{"formula": "Mo (110), bare", "case": "reaction MoO2(acac)2 → C10H13MoO6* + H* (by C-H scission; MoO2(acac)2 = bis(acetylacetonato)dioxomolybdenum) at a full inhibitor layer of bis(dimethylamino)dimethylsilane (bound by SiMe2(NMe2)2 → SiC6H17N2* + ½ H2; 2.0 per nm²), less one molecule per cell,, lateral cell area 1.54 nm², under 10 Pa of gas", "xc": "transition-state theory on rev-vdW-DF2//r²SCAN+rVV10", "remark": "not checked against measurements; assumes that the H is carried off; with estimated vibrations", "log10 of the net rate per site in s⁻¹, ignoring competing reactions (150 °C)": 4.1, "log10 of the net rate per site in s⁻¹, ignoring competing reactions (250 °C)": 4.1, "log10 of the net rate per site in s⁻¹, ignoring competing reactions (350 °C)": 4.1}
{"formula": "W (110), bare", "case": "reaction Hf(NMe2)4 → Hf(NMe2)3* + NMe2* (Hf(NMe2)4 = tetrakis(dimethylamido)hafnium) at a full inhibitor layer of butylamine (bound by BuNH2 → C4H10N* + ½ H2; 6.1 per nm²), lateral cell area 1.48 nm², under 10 Pa of gas", "xc": "transition-state theory on rev-vdW-DF2//r²SCAN+rVV10", "remark": "not checked against measurements; a surface atom is drawn up, over an unknown barrier; from a constrained structure, not a true saddle; the final products' energy is unknown; with estimated vibrations", "log10 of the net rate per site in s⁻¹, ignoring competing reactions (150 °C)": -117.6, "log10 of the net rate per site in s⁻¹, ignoring competing reactions (250 °C)": -96.5, "log10 of the net rate per site in s⁻¹, ignoring competing reactions (350 °C)": -82.1}
{"formula": "amorphous SiO2 with 4.1 OH per nm²", "case": "reaction Ru(tmm)(CO)3 → Ru(tmm)(CO)2* + CO (Ru(tmm)(CO)3 = tricarbonyl(trimethylenemethane)ruthenium) at a full inhibitor layer of (tert-butyl)(dimethylamino)dimethylsilane (bound by SiMe2(tBu)(NMe2) + H* → SiC6H15* + C2H7N; 2.1 per nm²), less one molecule per cell,, 1.45 nm² cell, gas at 10 Pa", "xc": "transition-state theory on rev-vdW-DF2//r²SCAN+rVV10", "remark": "not checked against measurements; one patch of a glass that a learned potential made; the slab has a lower form; with estimated vibrations", "log10 of the net rate per site in s⁻¹, ignoring competing reactions (150 °C)": -17.2, "log10 of the net rate per site in s⁻¹, ignoring competing reactions (250 °C)": -14.2, "log10 of the net rate per site in s⁻¹, ignoring competing reactions (350 °C)": -12.2}
{"formula": "amorphous Al₂O₃ with 7.2 OH/nm²", "case": "reaction C2H3O2* + H2 → AcOH + H* at a full inhibitor layer of acetic acid (bound by AcOH + OH* → C2H3O2* + H2O; 5.4 per nm²), lateral cell area 1.11 nm², under 10 Pa of gas", "xc": "transition-state theory on r²SCAN+rVV10", "remark": "this method missed its lab check on layers' densities and losses; one patch of a glass that a learned potential made; the loss may only thin the layer; the reference surface relaxed to a lower form; the slab has a lower form", "log10 of the net rate per site in s⁻¹, ignoring competing reactions (150 °C)": -16.1, "log10 of the net rate per site in s⁻¹, ignoring competing reactions (250 °C)": -11.7, "log10 of the net rate per site in s⁻¹, ignoring competing reactions (350 °C)": -8.9, "log10 of the net rate per site in s⁻¹, ignoring competing reactions (450 °C)": -7.1}
{"formula": "Ru (0001), bare", "case": "reaction [C7H5O]* + HfCl4 → Cl* + [C7H5O]HfCl3* at a full inhibitor layer of benzaldehyde (bound by benzaldehyde → C7H5O* + ½ H2; 2.5 per nm²), lateral cell area 1.57 nm², under 10 Pa of gas", "xc": "transition-state theory on optB88-vdW//r²SCAN+rVV10", "remark": "not checked against measurements; an unconfirmed saddle; the product can fall back, so it assumes a further step that takes 1 s; with estimated vibrations", "log10 of the net rate per site in s⁻¹, ignoring competing reactions (150 °C)": -0.5, "log10 of the net rate per site in s⁻¹, ignoring competing reactions (250 °C)": -2.3, "log10 of the net rate per site in s⁻¹, ignoring competing reactions (350 °C)": -4.0}
{"formula": "amorphous HfO₂ with 6.7 OH/nm²", "case": "reaction O-[C3H9Si]* + Hf(NMe2)4 → O-Hf(NMe2)3* + [C3H9Si]NMe2 (Hf(NMe2)4 = tetrakis(dimethylamido)hafnium) at a full inhibitor layer of (dimethylamino)trimethylsilane (bound by SiMe3(NMe2) + H* → SiC3H9* + C2H7N; 2.5 per nm²), less one molecule per cell,, lateral cell area 1.19 nm², under 10 Pa of gas", "xc": "transition-state theory on r²SCAN+rVV10", "remark": "not checked against measurements; from a constrained structure, not a true saddle; one patch of a glass that a learned potential made; other bonds change too; with estimated vibrations", "log10 of the net rate per site in s⁻¹, ignoring competing reactions (150 °C)": -15.1, "log10 of the net rate per site in s⁻¹, ignoring competing reactions (250 °C)": -13.7, "log10 of the net rate per site in s⁻¹, ignoring competing reactions (350 °C)": -12.7}
{"formula": "Cu (111), bare", "case": "reaction Zr(NMe2)4 → C8H23N4Zr* + H* (by C-H scission; Zr(NMe2)4 = tetrakis(dimethylamido)zirconium), lateral cell area 0.88 nm², under 10 Pa of gas", "xc": "transition-state theory on optB88-vdW//r²SCAN+rVV10", "remark": "r2SCAN+rVV10 missed its lab check on sticking probabilities; assumes that the H is carried off; crowded by its periodic images; with estimated vibrations", "log10 of the net rate per site in s⁻¹, ignoring competing reactions (150 °C)": 4.2, "log10 of the net rate per site in s⁻¹, ignoring competing reactions (250 °C)": 4.1, "log10 of the net rate per site in s⁻¹, ignoring competing reactions (350 °C)": 3.3, "log10 of the net rate per site in s⁻¹, ignoring competing reactions (450 °C)": 2.3}
{"formula": "β-Si3N4(0001) with 6.0 OH and 6.0 NH per nm², carrying the product of O-H* + MoF6 → O-MoF5* + HF", "case": "reaction MoF5* + H2 → MoHF4* + HF, lateral cell area 1.50 nm², under 10 Pa of gas", "xc": "transition-state theory on r²SCAN+rVV10", "remark": "not checked against measurements; the slab has a lower form", "log10 of the net rate per site in s⁻¹, ignoring competing reactions (150 °C)": -14.1, "log10 of the net rate per site in s⁻¹, ignoring competing reactions (250 °C)": -11.0, "log10 of the net rate per site in s⁻¹, ignoring competing reactions (350 °C)": -8.8, "log10 of the net rate per site in s⁻¹, ignoring competing reactions (450 °C)": -7.3}